methyl-functionalized amorphous SiO2 (model of SiOCH) with 2.8 Si-CH3/nm² and 1.4 OH/nm², reaction O-H* + Si2H6 → O-SiH2(SiH3)* + H2, 1.45 nm² surface unit cell by HSE06-D3(BJ)//r²SCAN+rVV10 (remark: r2SCAN+rVV10 missed its lab check on barriers; one patch of a glass that a learned potential made; the slab may have a lower form) → activation barrier (from the adsorbed state) 1.66 eV, transition-state energy (relative to the separated reactants) 1.09 eV
(100) silicon with a 2×1 dimer reconstruction and every dimer atom singly F-terminated, etch step (*Si)2(*SiF)SiF + H2O(g) + H2O(g) → (*Si)2(*SiF)Si(OH) + HF(g) + H2O(g) (H2O replacing F, with a second H2O as the proton's relay), 1.18 nm² supercell by HSE06-D3(BJ)//r²SCAN+rVV10 (remark: r2SCAN+rVV10 missed its lab check on barriers; the saddle covers only part of the step) → activation barrier (from the adsorbed state) 0.42 eV, transition-state energy (relative to the separated reactants) -0.59 eV, reverse barrier (from the adsorbed products) 0.19 eV, overall barrier (largest rise from any state to a later one, desorption included) 1.25 eV
Ge(100)-(2×1), with one H on each dimer atom, etch step (*Ge)2(*GeH)GeH + NH3(g) → (*Ge)2GeH(NH2) + *GeH2 (NH3 breaking the Ge-Ge dimer bond), 1.28 nm² cell by rev-vdW-DF2//r²SCAN+rVV10 (remark: r2SCAN+rVV10 missed its lab check on barriers) → activation barrier (from the adsorbed state) 0.90 eV, transition-state energy (relative to the separated reactants) 0.68 eV, reverse barrier 0.32 eV, overall barrier (largest rise from any state to a later one) 0.90 eV
bare TiN(100), reaction MoCl5 → MoCl4* + Cl* at a full inhibitor layer of butylphosphonic acid (bound by BuPO3H2 → PC4H10O3* + ½ H2; 5.6 per nm²), 1.78 nm² cell by optB88-vdW//r²SCAN+rVV10 (remark: not checked against measurements; a surface atom is drawn up, over an unknown barrier; from a constrained structure, not a true saddle; the adsorbed precursor is ionized, so this holds only at about one per cell) → activation barrier (from the adsorbed state) 6.07 eV
a-HfO2 (6.7 OH/nm²), reaction O-H* + BuCHCH2 → O-(BuCHCH2·H)* (BuCHCH2 = 1-hexene), 1.19 nm² surface unit cell by ωB97M-V//r²SCAN+rVV10 (remark: r2SCAN+rVV10 missed its lab check on barriers; one patch of a glass that a learned potential made) → activation barrier (from the adsorbed state) 2.17 eV, transition-state energy (relative to the separated reactants) 1.23 eV
α-AlF3(01-12) at its sixfold site, ligand transfer F* + HCl → Cl* + HF, which hands Cl to a top Al atom (originally bonded to 6 F), 1.92 nm² cell by rev-vdW-DF2//r²SCAN+rVV10 (remark: r2SCAN+rVV10 missed its lab check on barriers; a higher saddle may lie on the way; a lower path may exist; the barrier may be largely the molecule's release from another site; the saddle may be that of another motion) → activation barrier (from the adsorbed state) 1.26 eV, transition-state energy (relative to the separated reactants) 0.32 eV, reverse barrier (from the adsorbed products) 1.26 eV, overall barrier (largest rise from any state to a later one, desorption included) 1.29 eV
a-Si3N4 (F: 4.3 nm⁻², NH: 4.3 nm⁻²), reaction N-H* + MoCl5 → N-MoCl4* + HCl, 1.16 nm² surface unit cell by optB88-vdW//r²SCAN+rVV10 (remark: r2SCAN+rVV10 missed its lab check on barriers; its edge-sharing tetrahedra may be unusually reactive; one patch of a glass that a learned potential made; the slab has a lower form) → activation barrier (from the adsorbed state) 0.91 eV, transition-state energy (relative to the separated reactants) -0.12 eV
otherwise clean Si(001)-2×1 with one As atom in the nearest like top site not bonded to the site, reaction Cl* + H* → HCl(g) (recombinative desorption) at the two atoms of one dimer (Si-Cl and Si-H), surface cell area 2.36 nm² by RPBE//r²SCAN+rVV10 (remark: r2SCAN+rVV10 missed its lab check on barriers; the saddle may be that of another motion) → activation barrier 2.51 eV, reverse barrier (from the adsorbed products) -0.01 eV, overall barrier (largest rise from any state to a later one, desorption included) 2.52 eV
a-InGaZnO4 (6.9 OH/nm²), reaction O-H* + Ru(EtCp)2 → O-Ru(EtCp)* + EtCpH (Ru(EtCp)2 = bis(ethylcyclopentadienyl)ruthenium) at a full inhibitor layer of (dimethylamino)trimethylsilane (bound by SiMe3(NMe2) + H* → SiC3H9* + C2H7N; 3.4 per nm²), 1.16 nm² surface unit cell by HSE06-D3(BJ)//r²SCAN+rVV10 (remark: not checked against measurements; crowded by its periodic images; from a constrained structure, not a true saddle; one patch of a glass that a learned potential made; the slab has a lower form) → activation barrier (from the adsorbed state) 5.42 eV
SiBCN glass (H atomic fraction 8%, model stoichiometry Si28B24N54C8H10), reaction Si-C + H2O → Si-OH + H-C of one molecule with one Si-C bond, for a single 1.82 Å bond selected for its low transition-state energy, attacked Si coordinated by 3 N and 1 C, leaving C by 1 B and 2 Si at 106° and 133° to that bond by PBE0-D3(BJ) on r²SCAN+rVV10 geometries (remark: barely checked against measurements; the glass is a bond-switching model; other bonds change too; this glass's gap and easiest reactions may be those of defects; probably about 0.2 eV too low, to judge by coupled cluster on molecules; the attacked bond doesn't fully break) → activation barrier (from the molecule's lowest state beside the bond) 0.86 eV
amorphous Al2O3 with an OH density of 7.2 per nm², holding the product of O-H* + MoOCl4 → O-MoOCl3* + HCl, reaction MoOCl3* + H2 → MoHCl3(OH)*, 1.11 nm² surface unit cell by ωB97M-V//r²SCAN+rVV10 (remark: not checked against measurements; one patch of a glass that a learned potential made; the slab has a lower form) → activation barrier (from the adsorbed state) 2.13 eV, transition-state energy (relative to the separated reactants) 1.98 eV, reaction energy (from the separated reactants to the adsorbed products, with the surface annealed) 0.30 eV
bare (110) face of molybdenum, reaction Mo(CO)6 → Mo(CO)5* + CO*, 1.12 nm² surface unit cell by optB88-vdW//r²SCAN+rVV10 (remark: r2SCAN+rVV10 missed its lab check on barriers; a higher saddle may lie on the way; the adsorbed molecule has a nearly broken bond) → activation barrier (from the adsorbed state) 0.19 eV